Calculations on the band of the C-H stretch of CH bonded to two C and two Ru (one mode per cell) at the reacting site after the step RuCp2 → C10H9Ru* + H* (RuCp2 dissociates at a C-H bond of a ring) on Ru(0001) surface with a (2×2) overlayer of O in hcp hollows at 0.25 ML coverage (1.0 nm² cell) with rev-vdW-DF2 (remark: the product may have lower forms) yield an average bond length for the stretching mode of 1.101 Å.
With PBEsol, we obtain for the band of the O-H stretch of hydrogen-bonded OH bonded to Hf and Si (one mode per cell) at the reacting site before the step O-HfCl3* + H2Se → O-HfCl2(SeH)* + HCl (earlier: HfCl4 binds at O-H and loses Cl as HCl) on α-cristobalite SiO2(101) with 4.9 single silanols per nm² (1.6 nm² cell) an average bond length for the stretching mode of 0.998 Å.
With PBEsol, we obtain for the band of the symmetric N-H stretch of hydrogen-bonded NH2 bonded to Si (one mode per cell) at the reacting site after the step N-H* + SiMe3(NMe2) → N-SiMe3* + HNMe2 on amorphous Si3N4 at surface coverages of 4.3 nm⁻² for NH2 and 4.3 nm⁻² for NH (1.2 nm² cell) (remark: one small patch, and a learned potential made the glass; the product may have lower forms) an average bond length for the stretching mode of 1.030 Å.